Simulation summary

We ran r2SCAN+rVV10 on H2 adsorbed on amorphous HfO2 with 6.7 OH per nm², carrying the product of O-H* + RuO4 → O-RuO3(OH)* (simulation cell cross-section 1.19 nm²) (remark: one patch of a glass that a learned potential made) and found that its minimum H(molecule)–Hf(surface) distance is 3.52 Å and its q_Bader of the adsorbed molecule is -0.01 e.